Computed values

Task: estimate the DFT (LDA) result for UCr2 (Imma).
Answer: electronic density of states near the Fermi level (within about 0.2 eV) 1.558 states/eV per atom

Task: estimate the SOGGA result for dihafnium sulfide (P6_3/mmc) (remark: doubtful).
Answer: electronic density of states near the Fermi level (within about 0.2 eV) 0.443 states/eV per atom